| Compound | Symmetry | Method | Result | lab value |
|---|---|---|---|---|
| LaNiAs | #187 | r2SCAN | formation energy -1.16 eV/atom | - |
| TaVMoOs | F-43m | r2SCAN | theoretical band gap 0.00 eV | - |
| Co3O4 | Fd-3m | r²SCAN+U | largest atomic moment 2.45 μB; magnetisation 0.00 T; lead of parallel spins over the best other order -16.7 meV per magnetic atom | ordered moment 3.26 μB (spinel, for Co, 4.2 K, Co2+ on tetrahedral A sites) |
| LaMnSi | #129 | r2SCAN | volume 22.2 Å³/atom | - |